First-principles data

When the second transition state in the aqueous oxidation of the Si-P bond of SiH2(OH)-PH2 (a cluster model of phosphorus-doped silicon) by H2O2 with HCl (3 further explicit waters, etchant at 1 mol/L, its parts already together, multistep oxidation; at this point: P-O forms, Si-P breaks, O-O breaks and H transfer) is calculated with ωB97M-V/SMD//B3LYP-D4, the Si-P Wiberg bond order (bond to the leaving group) is 0.71, the IAO net charge q(Si) of the central atom is 1.08 e and the IAO charge on the leaving P is -0.19 e.